[r2SCAN] hexagonal Al3 Hf2 Ru1 [P63/mmc, No. 194]: computed VBM–CBM gap = 0.0 eV